First-principles data

crystal  symmetry  system  theory  remark  result
monoclinic ordered Sc₀.₁₂₅Al₀.₈₇₅N  Cm  titanium substitutional on aluminum, ordered-alloy cell, site 2a, N coordination number 4, mean interatomic distance to these N atoms 1.91 Å  DD-RSH-CAM  this method missed its lab check  highest stable defect charge state 1 e; lowest stable charge state -1 e
aluminum interstitial in amorphous Zn₂SiO₄  -  net charge +1, Fermi energy at midgap, cell average over ground-state sites  PBEsol on r2SCAN geometries  not checked against measurements; a learned potential made the glass  E_sol vs. bulk Al -3.87 eV; formation energy with μ_Al set to the energy of an isolated Al atom -7.68 eV
α-cristobalite SiO2(101) with 4.9 single silanols per nm²  -  band of the umbrella of CH3 bonded to N (2 modes per cell) at the reacting site after the step O-H* + Mo(NtBu)2(NMe2)2 → O-Mo(NtBu)2(NMe2)* + HNMe2, 1.6 nm² cell  DFT (PBEsol)  such values missed their lab check in r2SCAN+rVV10; the product may have lower forms  intensity-weighted average harmonic wavenumber 1376 cm⁻¹
the aqueous equilibrium [Sn(OH)4(H2O)2] + HF ⇌ [SnF(OH)3(H2O)2] + H2O  -  -  PBE0-D3(BJ)/SMD//B3LYP-D4 with no outer waters  not checked against measurements, and ωB97M-V/SMD's mean absolute error on binding constants is 8.1 log units  log Keq at 25 °C 8.3
a-Si₃N₄ with 4.3 NH₂/nm² and 4.3 NH/nm²  -  surface Si atom (bonded to 4 N; 3.6 Å below the adsorbate-free surface's top heavy atom) beside intact adsorbed RuO4, areal coverage of 0.86 per square nanometer  PBEsol ΔSCF on r2SCAN+rVV10 geometries  its lab check passed, but had no case like this; one small patch, and a learned potential made the glass; the surface is metastable, as it has a lower form; a bond of the surface opens  Si 2p3/2 binding energy (referenced to the vacuum level of the adsorbate-free surface, calibrated to one measured line) 105.24 eV; XPS chemical shift of Si 2p3/2 from the substrate component 0.13 eV
polar orthorhombic hafnium oxide  Pca2₁  nitrogen-fluorine pair (N_O–F_O), ground-state structure at each charge state q  HSE06 hybrid DFT  not checked against measurements  charge-state -2 relaxation volume, Fermi level pinned to the valence band edge 8.0 Å^3; ΔV_rel (q = -2, EF = EC) 5.2 Å^3; change in formation energy per unit tensile biaxial strain in the (001) plane for charge state -2 with the Fermi level at the valence band maximum -53 meV/%; strain derivative of the defect formation energy under uniaxial tension along [100], charge state -2, Fermi level at the VBM 9 meV/%
isolated Si⁰–Ru⁰ atom pair  -  lowest state found, classical two-body scattering using the repulsive portion of V(R), COM collision energy  scalar-relativistic ωB97M-V  not checked against measurements  momentum-transport cross section for collisions at 100 eV 3.59 Å²; momentum-transport cross section for collisions at 300 eV 2.24 Å²; momentum-transport cross section for collisions at 1000 eV 1.12 Å²; momentum-transport cross section for collisions at 3000 eV 0.538 Å²
SiBr(CH₃)₃(a) → Si(CH₃)₃(a) + Br(a) on the W(110) facet  -  -  harmonic transition-state theory on rev-vdW-DF2  this method missed its lab check on barriers  log10(kf/s⁻¹) at 200 °C 9.1; log10(kf/s⁻¹) at 300 °C 9.7; log10(kf/s⁻¹) at 400 °C 10.0; log10(k_rev/s⁻¹) at 300 °C, per site at unit coverages -3.6; common logarithm of the reaction probability per molecule striking the surface from the gas at 300 °C -0.3
gaseous CoCp(CO)(NCMe)  -  NCMe: acetonitrile  ωB97M(2)//PBE0-D3(BJ)  a ground state's spin is unsure  ET − ES 150.3 kJ mol⁻¹
InGaZnO₄ (amorphous, quench rate = 270 K/ps)  -  H atom (neighbours Zn at 1.83 Å (which has 5 O), Ga at 2.04 Å (4 O); nearest O at 2.30 and 2.33 Å) with the most spin in its sphere at interstitial H (charge 0; as H on metal; nearest metals Zn at 1.8 Å, Ga at 2.0 Å, Zn at 2.7 Å, In at 3.1 Å and Ga at 3.1 Å)  r2SCAN meta-GGA  a learned potential made the glass; the structure isn't a minimum in HSE06; this form is never the stable one in HSE06  Ns↑ − Ns↓ in the atom's PAW sphere 0.258 electrons
NH adsorbed on bare CoSi2(111), ending in a Si-Co-Si trilayer  -  coverage 0.91 per nm², intact  r2SCAN+rVV10  a bond of the surface opens  adsorbate charge state from Bader charge analysis (net charge, electron gain negative) -1.51 e; ΔΦ_ads -0.43 eV; unsigned net spin moment of the adsorbate by Hirshfeld population analysis 0.00 μ_B
gas-phase ion-pair dissociation e⁻ + SiH₂(NCO) → SiH(NCO)⁺ + H⁻ + e⁻  -  -  B2GP-PLYP-D3(BJ)//ωB97X-D3(BJ)  not checked against measurements  thermochemical threshold at 0 K 10.71 eV
isolated He⁰–Cd⁰ atom pair  -  lowest-energy electronic solution found, vs. two non-interacting atoms  scalar-relativistic CCSD(T)  not checked against measurements  interaction energy at a separation of 1.3 Å 6.956 eV; interaction energy at a separation of 1.4 Å 4.941 eV; interaction energy at a separation of 1.5 Å 3.586 eV; interaction energy at a separation of 1.6 Å 2.652 eV; interaction energy at a separation of 1.8 Å 1.511 eV; interaction energy at a separation of 2 Å 0.885 eV
clean Si(001)-(2×1) surface  -  band of the wag of SiH2 bonded to Si (mixed with the wag of H bonded to two Si; one mode per cell) at the reacting site after the step Si2H6(g) → Si2H5* + H* (at the two atoms of one dimer (bare Si and bare Si)), cell covering 2.4 square nanometres  DFT (PBEsol)  not checked against measurements; the product may have lower forms  surface-normal component of the infrared intensity per cell 20 km/mol
SiH3(NMe2) adsorbed on Ge(100)-(2×1), with one OH and one H on each dimer, and every OH on the same side of the row  -  molecular adsorption, coverage 0.78 nm⁻²  r2SCAN+rVV10  at best metastable, as a reacted form is lower in r2SCAN+rVV10  deformation energy of the surface 0.13 eV; adsorbate contribution to the deformation energy 0.11 eV; adsorbate-surface interaction energy E_int at the adsorbed geometry -0.89 eV; E_ads,nl (nonlocal dispersion part of the adsorption energy) -0.26 eV
AlHF₂(a) → AlHF(a) + F(a) on the Ir(111) facet  -  -  harmonic transition-state theory on RPBE//rev-vdW-DF2  a bond is so stretched that an adsorbate may be little more than its pieces; the barrier may be too low, as DFT didn't follow the whole path; the barrier may be far too high, as the path may not begin at the reactant's lowest pose  log10(kf/s⁻¹) at 200 °C -15.4; log10(kf/s⁻¹) at 300 °C -10.5; log10(kf/s⁻¹) at 400 °C -7.1; log10(k_rev/s⁻¹) at 300 °C, per site at unit coverages -0.8
amorphous In2O3  -  In atom (with a share of the trapped electrons; neighbours O at 2.06, 2.07, 2.19 and 2.23 Å; nearest metal In at 2.99 Å; 3.21 Å from the defect) at interstitial H (charge -1; as a hydroxyl; nearest metals In at 2.6 Å, In at 2.7 Å, In at 2.7 Å, In at 3.2 Å and In at 3.2 Å)  LAK on r2SCAN geometries  such values missed their lab check, which had only other elements; a learned potential made the glass; it may ionize in a larger cell; metals trap two of the electrons, and in HSE06 such forms are almost never as stable as charge +1; includes a lasting rearrangement of the glass  C_Q (e²qQ/h) of ¹¹⁵In -214 MHz; EFG asymmetry parameter η 0.57
reaction SeBr(NH₂)(g) → Se(NH₂)(g) + Br(g)  -  -  B2GP-PLYP-D3(BJ)//ωB97X-D3(BJ)  not checked against measurements  0 K bond dissociation energy 2.04 eV
ferroelectric orthorhombic zirconia  -  lithium substitutional on zirconium  r2SCAN with HSE06 band edges  -  ZPL of the conduction-band-to-defect transition (initial charge state -1) 3.64 eV; relaxation energy for electron capture in charge state -1 3.49 eV; mean phonon energy of the q → q − 1 electron-capture transition with q = -1 44 meV; Huang–Rhys factor (lower bound) for electron capture in the -1 charge state 80.2; classical activation energy for non-radiative electron capture by a centre of charge -1 0.00 eV
wurtzite AlN  P63mc  Ge on Al's site, in its lowest form at each charge  DD-r2SCAN  not checked against measurements  lowest principal value of the defect elastic dipole, q = -1, Fermi energy at the valence-band maximum (expansion positive) 11.6 eV; intermediate principal component of the defect elastic dipole in charge state -1, Fermi energy at the valence-band maximum, positive for a defect that expands the host 11.6 eV; maximum principal elastic dipole, charge -1, EF − E_VBM = 0 (positive for expansion) 13.8 eV
single adsorbed Ru atom on Ru(0001) surface-alloyed with Pb to 25% of the top layer  -  -  r2SCAN+rVV10  this method missed its lab check on metal adatoms; the adatom is metastable, as it's lower once it enters or rearranges the surface; the program warned about an electronic state; the slab's magnetism may be an artefact; the added element's arrangement is assumed  adatom adsorption energy E_ads (gas-phase atom as zero, negative if bound) -4.759 eV
bare wz-ZnO(101̄0)  -  ligand transfer O* + COF2 → O-COF* + F*, which hands F to a top Zn atom (originally bonded to 3 O), simulation cell with a 1.34 nm² cross-section parallel to the surface  HSE06-D3(BJ)//r2SCAN+rVV10  not checked against measurements  intrinsic barrier from the adsorbed state 0.25 eV; ETS relative to the separated reactants -1.16 eV; activation energy of the reverse reaction 1.09 eV
isolated Co adatom on a monolayer of Cu grown pseudomorphically on Co(0001)  -  -  RPBE  the added element's arrangement is assumed  d_min(adatom–Cu) at the lowest-energy adsorption site 2.41 Å; vertical distance above the outermost atom of the clean surface, at the minimum-energy site 1.89 Å; Bader charge at the most stable site 0.20 e; size of the adatom's Hirshfeld spin moment at its lowest-energy binding site 2.10 μ_B; hcp versus fcc hollow energy difference, hcp minus fcc 0.006 eV
amorphous In-Ga-Zn oxide (In:Ga:Zn = 4:2:3)  -  13 O atoms (those within 4 Å of the defect) at an O vacancy holding one H (charge -1; as H on metal; the missing O was bonded to 3 In; nearest metals In at 1.7 Å, In at 2.1 Å, In at 2.3 Å, Ga at 3.0 Å and Zn at 3.1 Å)  r2SCAN meta-GGA  not checked against measurements; a learned potential made the glass; it may ionize in a larger cell; metals trap two of the electrons, and in HSE06 such forms are almost never as stable as charge +1; without the cell's charged background, about 0.2 eV higher per unit of positive charge  average initial-state O 1s core-level binding energy shift relative to the same atoms in the defect-free structure 0.01 eV